DFT results

[DD-PBE0 on HSE06 geometries] HfZrO4 (Pc, #7), Mg_Hf-C_O, polar orthorhombic phase, Hf and Zr in alternate (001) planes, charge +1, spin 1/2, on the O site with 2 Hf and 1 Zr at a mean 2.11 Å, about C1 symmetry, nucleus: Zr with 7 O at 2.10 to 2.30 Å, 2.98 Å from the atom with the most spin (remark: this charge is never the stable one; the isotropic part is numerically unsure by about 3 MHz; the isotropic part lacks core polarization): isotropic ⁹¹Zr hyperfine coupling a = -20.6 MHz
[DD-PBE0 on HSE06 geometries] m-ZrO2, La_Zr-Cl_O, charge +1, spin 1/2, on the O site with 3 Zr at a mean 2.09 Å, about C1 symmetry, nucleus: Zr with 7 O at 2.06 to 2.26 Å, 2.26 Å from the atom with the most spin (remark: this charge is never the stable one; the isotropic part is numerically unsure by about 3 MHz; the isotropic part lacks core polarization): isotropic ⁹¹Zr hyperfine coupling a = 6.53 MHz
[PBEsol on HSE06 geometries] ZrSiO4 (I41/amd), N on O's site next to Y on Zr's site, charge 0, spin 1, about Cs symmetry, nucleus: Zr with 7 O at 2.06 to 2.30 Å and 1 N at 2.26 Å, 2.26 Å from the atom with the most spin (remark: the isotropic part is numerically unsure by about 3 MHz; the isotropic part lacks core polarization): isotropic ⁹¹Zr hyperfine coupling a = 8.36 MHz
[PBEsol on HSE06 geometries] monoclinic HfO2, Zr_Hf-Si_Hf, charge +1, spin 1/2, about C1 symmetry, nucleus: Zr with 7 O at 2.01 to 2.52 Å, part of the defect, 4.1 Å from the atom with the most spin (remark: the isotropic part is numerically unsure by about 3 MHz; the isotropic part lacks core polarization): isotropic ⁹¹Zr hyperfine coupling a = -0.62 MHz